Simulation summary

crystal, system, method, remark, "log₁₀(k1/s⁻¹), forward step, per site with θ = 1 for each adsorbed reactant, T = 200 °C", "log₁₀(k1/s⁻¹), forward step, per site with θ = 1 for each adsorbed reactant, T = 300 °C", "log₁₀(k1/s⁻¹), forward step, per site with θ = 1 for each adsorbed reactant, T = 400 °C", "log10(k_rev/s⁻¹) at 300 °C, per site at unit coverages"
reaction MoO2(acac)2* + H* → MoO2(acac)* + Hacac* on Mo(321), "Hacac: acetylacetone (enol), acac: acetylacetonate", harmonic transition-state theory on RPBE//rev-vdW-DF2, "a lower path, on which other bonds change too, may exist; the barrier may be far too high, as the path may not begin at the reactant's lowest pose; only an estimate, as no saddle converged", -3.6, -0.6, 1.5, -3.0